Computed values

Formula & Symmetry & Case & measured & Method & Computed energy band gap [eV] \\
\hline
Cd2Be2STe3 & P-4m2, tetragonal & fixed Be2Zn2STe3 cell & - & HSE06 hybrid DFT & 1.81 \\
InNaMg2Se4 & Cm, monoclinic & - & - & HSE06 hybrid DFT & 1.95 \\
zircon-type hafnium(IV) silicate & - & ε_biax = -2% in the (110) plane & unstrained HfSiO4 (amorphous): band gap = 6.0 eV & DFT-LDA & 5.39 \\
TaIrO4 & I4_1md, tetragonal & - & - & HSE06 hybrid DFT & 2.51 \\
Al3GaAs2P2 & P3m1, trigonal & - & - & HSE06 hybrid DFT & 2.10 \\
Ge2BiGaTe5 & Cm, monoclinic & - & - & SG4 & 0.00 \\
Nb2ScSi & P4/mmm, tetragonal & - & - & HSE06 hybrid DFT & 0.00 \\
TiAgKF6 & P312, trigonal & - & - & DD-RSH-CAM & 8.99 \\
Rb2LiZrOF5 & I4mm & - & - & HSE06 hybrid DFT & 6.93 \\
LaFeF6 & Fm-3m & -1.6% biaxial strain in the (110) plane & - & DFT (PBEsol) & 1.37 \\
InMo3 & Cmmm, orthorhombic & fixed Nb3In cell & - & r2SCAN meta-GGA & 0.00 \\
Pb6S5Te & C2/m, monoclinic & - & - & AM05 & 0.33 \\
NbRu3 & R-3m & - & NbRu3 (phase not stated): band gap = 0 eV (a metal, no gap) & DFT (PBEsol) & 0.00 \\
Hf2Pt2Se7Te & P3m1 & at 2 GPa & - & rVV10 & 0.00 \\
Zn3Cd4S6Se & R3m, rhombohedral & at 2 GPa & - & r2SCAN meta-GGA & 1.26 \\
HgPtCl6 & C2/m & - & - & HSE06+D3 & 2.57 \\
SnSiC & P-3m1 & +3% uniaxial strain along [1-100] & - & r2SCAN meta-GGA & 0.00 \\
MgZn2Te3 & C2221 & on the lattice of CdZn2Te3 & - & DD-RSH-CAM & 2.75 \\
Zn2Mg3O5 & C2/m, monoclinic & ε_biax = +0.75% in the (010) plane & - & DSH & 5.86 \\
Ga3CoLa & I4mm, tetragonal & fixed LaCoSi3 cell & - & HSE06 hybrid DFT & 0.00 \\
Cd2MgS3 & P-3m1, trigonal & ε_biax = +3% in the (0001) plane & - & DFT-LDA & 0.62 \\
tantalum disilicide & Fddd, orthorhombic & - & TaSi2 (P6222): band gap = 0 eV (a metal, no gap) & optPBE-vdW & 0.00 \\
AgTa3 & Cmmm, orthorhombic & - & - & HSEsol & 0.00 \\
Li6ZrSn & Amm2 & - & - & HISS & 0.00 \\